* Al1 N7 Sc6 (I4/mmm, #139): BEEF-vdW ΔH$_{f}$ -1.7 eV/atom
* Br1 H1 Hf1 Se1 (R3m, #160), nanosheet, 1 monolayer: r2SCAN+D3(BJ) ΔH$_{f}$ -1.3 eV/atom
* ordered Nb$_{3}$Al$_{0.5}$Ga$_{0.5}$ (Pm$\bar{3}$, #200): rSCAN ΔH$_{f}$ -0.2 eV/atom
* Zr2Sn2S7Se (Pm): r2SCAN+D3(BJ) ΔH$_{f}$ -1.2 eV/atom
* O2 S3 Se1 Te2 Zn8 (Pmm2, #25): r2SCAN meta-GGA ΔH$_{f}$ -0.8 eV/atom
* ordered SrIrSi$_{2.5}$Ge$_{0.5}$ (Amm2, #38): r2SCAN meta-GGA ΔH$_{f}$ -0.6 eV/atom
* Ge4 La4 Pb1 Sn1 (P4/m, #83): DFT (PBEsol) ΔH$_{f}$ -0.8 eV/atom
* LaAu2GaSi (P4/nmm): PBEsol+D3(BJ) (remark: doubtful: it includes the strain energy of another functional's geometry) ΔH$_{f}$ -0.8 eV/atom
* Nb1 O5 V1 (Pnma, #62): mBEEF (remark: doubtful: it includes the strain energy of another functional's geometry) ΔH$_{f}$ -2.8 eV/atom
* ordered Mg$_{0.125}$Cd$_{0.5}$Zn$_{0.375}$S (P3m1, #156): PET-OMat-S (machine-learned potential) ΔH$_{f}$ -0.8 eV/atom
* ordered AlAs$_{0.6}$Sb$_{0.4}$ (R3m, #160): r2SCAN-L (remark: doubtful: it includes the strain energy of another functional's geometry) ΔH$_{f}$ -0.4 eV/atom
* Rb2GeClI3 (Immm): PET-MAD-S 1.6 (machine-learned potential) ΔH$_{f}$ -1.4 eV/atom
* Al3 Ni1 Y3 Zn2 (P$\bar{6}$2m, #189): BLYP (remark: doubtful: it includes the strain energy of another functional's geometry) ΔH$_{f}$ -0.6 eV/atom
* Ge1 Se3 Ti1 (R$\bar{3}$, #148), nanosheet, 1 monolayer: r2SCAN+rVV10 ΔH$_{f}$ -0.7 eV/atom
* Cd1 O3 Sn1 (R3c, #161): r2SCAN meta-GGA (remark: doubtful: it includes the strain energy of another functional's geometry) ΔH$_{f}$ -1.6 eV/atom
* Hf1 Nb2 P1 (Cmcm, #63): HSE06 hybrid DFT (remark: doubtful: it includes the strain energy of another functional's geometry) ΔH$_{f}$ -0.9 eV/atom